Simulation summary

| crystal | symmetry | case | method | remark | result |
|---|---|---|---|---|---|
| As1 Bi7 Se4 | P3m1, No. 156 | - | PBE+D4 | - | D(E) averaged from about 0.4 eV below to about 0.4 eV above EF 0.377 states/eV per atom |
| Mo1 P1 | P4/nmm, No. 129 | - | TPSS | - | D(E) averaged from about 0.4 eV below to about 0.4 eV above EF 0.441 states/eV per atom |
| C2 Ge2 Si3 Sn1 | P3m1, No. 156 | - | DFT-r2SCAN | - | D(E) averaged from about 0.4 eV below to about 0.4 eV above EF 0.235 states/eV per atom |
| Mo3 Re1 S5 Se3 | P3m1, No. 156 | under biaxial strain of +1.6% in the (0001) plane | DFT (LDA) | doubtful | D(E) averaged from about 0.4 eV below to about 0.4 eV above EF 0.248 states/eV per atom |
| PbSiGe2 | P-4m2 | P222 order | DFT-r2SCAN | - | D(E) averaged from about 0.4 eV below to about 0.4 eV above EF 0.088 states/eV per atom |
| Hf1 N3 Nb1 Zr1 | P-3m1, No. 164 | - | LAK | - | D(E) averaged from about 0.4 eV below to about 0.4 eV above EF 0.331 states/eV per atom |
| Al2 C4 Hf3 Ta3 | P3m1, No. 156 | - | DFT-PBEsol | - | D(E) averaged from about 0.4 eV below to about 0.4 eV above EF 0.290 states/eV per atom |
| Nb1 O4 V1 | P-421m, No. 113 | - | DFT-PBEsol | - | D(E) averaged from about 0.4 eV below to about 0.4 eV above EF 0.381 states/eV per atom; DOS spin polarization near EF 74.77 %; largest on-site spin moment 1.613 μB |
| Al6 Cu3 Ir1 Ru4 | Amm2, No. 38 | - | DFT-r2SCAN | - | D(E) averaged from about 0.4 eV below to about 0.4 eV above EF 0.450 states/eV per atom |
| LiInTe2 | Fd-3m | - | DFT-PBEsol | doubtful | D(E) averaged from about 0.4 eV below to about 0.4 eV above EF 0.254 states/eV per atom |
| C1 N5 Ti6 | C2/m, No. 12 | - | DFT-r2SCAN | - | D(E) averaged from about 0.4 eV below to about 0.4 eV above EF 0.353 states/eV per atom |
| Ge1 Mg3 Sb6 Si2 | P31m, No. 157 | - | PW91 | - | D(E) averaged from about 0.4 eV below to about 0.4 eV above EF 0.406 states/eV per atom |
| Ir1 Mo3 O8 | R-3, No. 148 | -2.4% equibiaxial strain in (0001), other strain components zero | DFT-r2SCAN | - | D(E) averaged from about 0.4 eV below to about 0.4 eV above EF 0.217 states/eV per atom; DOS spin polarization near EF 76.74 %; largest on-site spin moment 1.024 μB |
| Mg1 Ni4 S6 | R-3, No. 148 | - | DFT-PBEsol | - | D(E) averaged from about 0.4 eV below to about 0.4 eV above EF 0.586 states/eV per atom |
| Ge1 Si2 W5 | Ima2, No. 46 | - | DFT-PBEsol | doubtful: the average over energy may be far from the value at the Fermi level itself, and can even change the other way | D(E) averaged from about 0.4 eV below to about 0.4 eV above EF 0.570 states/eV per atom |
| N4 Ta1 Ti2 W1 | P3m1, No. 156 | uniaxial strain ∥ [0001]: +0.8% | vdW-DF-cx | - | D(E) averaged from about 0.4 eV below to about 0.4 eV above EF 0.398 states/eV per atom |
| ordered Mo0.5W0.5O2 | Pc, No. 7 | using the HfWO4 cell parameters | DFT-r2SCAN | - | D(E) averaged from about 0.4 eV below to about 0.4 eV above EF 0.642 states/eV per atom |
| As3 Ga6 P1 Sb2 | Cm, No. 8 | - | DFT (LDA) | - | D(E) averaged from about 0.4 eV below to about 0.4 eV above EF 0.322 states/eV per atom |
| pyrite-type AuSb2 | - | - | DFT-r2SCAN | - | D(E) averaged from about 0.4 eV below to about 0.4 eV above EF 0.395 states/eV per atom |
| Au5 Cu3 Sn8 | C2/m, No. 12 | under biaxial strain of +0.75% in the (001) plane | DFT-PBE | - | D(E) averaged from about 0.4 eV below to about 0.4 eV above EF 0.370 states/eV per atom; strain energy Es 0.805 meV/atom; mean in-plane stress σ∥ (positive = tensile) 0.735 GPa |
| Si8 Ti5 V3 | Cmmm, No. 65 | - | DFT (LDA) | - | D(E) averaged from about 0.4 eV below to about 0.4 eV above EF 0.707 states/eV per atom |
| Mn5Si3-type Mo5Si3 | - | - | rSCAN | - | D(E) averaged from about 0.4 eV below to about 0.4 eV above EF 0.774 states/eV per atom |
| Cu1 Fe5 Se6 | R-3, No. 148 | +1.5% equibiaxial strain in (0001), other strain components zero | DFT-PBEsol | - | D(E) averaged from about 0.4 eV below to about 0.4 eV above EF 1.033 states/eV per atom; DOS spin polarization near EF -40.40 %; largest on-site spin moment 2.541 μB |
| C1 Ge7 Si8 | F-43m, No. 216 | - | GFN1-xTB (tight binding) | - | D(E) averaged from about 0.4 eV below to about 0.4 eV above EF 0.178 states/eV per atom |
| ZnNi2O4 spinel | - | under biaxial strain of +2% in the (111) plane | vdW-DF2 | - | D(E) averaged from about 0.4 eV below to about 0.4 eV above EF 0.492 states/eV per atom; DOS spin polarization near EF 93.53 %; largest on-site spin moment 0.917 μB |
| CrTi4NbN6 | P-3m1 | +0.5% uniaxial strain along [0001] | DFT-PBEsol | - | D(E) averaged from about 0.4 eV below to about 0.4 eV above EF 0.439 states/eV per atom; DOS spin polarization near EF 4.22 %; largest on-site spin moment 2.123 μB; strain energy Es 0.262 meV/atom; σ_uniaxial (tensile > 0) 1.835 GPa |
| Co3 Ni1 Si8 | C2/m, No. 12 | - | DFT (LDA) | - | D(E) averaged from about 0.4 eV below to about 0.4 eV above EF 0.285 states/eV per atom |
| Ag1 Al12 Ni1 Rh2 | I4/mmm, No. 139 | at 4 GPa | DFT (LDA) | - | D(E) averaged from about 0.4 eV below to about 0.4 eV above EF 0.345 states/eV per atom |
| MoTe2 | P21/m | - | WC | - | D(E) averaged from about 0.4 eV below to about 0.4 eV above EF 0.365 states/eV per atom |
| Co9 Nb1 Ta2 | P4/mmm, No. 123 | - | DFT-PBEsol | - | D(E) averaged from about 0.4 eV below to about 0.4 eV above EF 1.047 states/eV per atom |
| N5 V3 | Cmcm, No. 63 | - | DFT-PBEsol | - | D(E) averaged from about 0.4 eV below to about 0.4 eV above EF 0.125 states/eV per atom |
| ordered TiS1.4Se0.6 | P3m1, No. 156 | using the Hf5S7Se3 cell parameters | PBE+D3(BJ) | doubtful | D(E) averaged from about 0.4 eV below to about 0.4 eV above EF 0.268 states/eV per atom |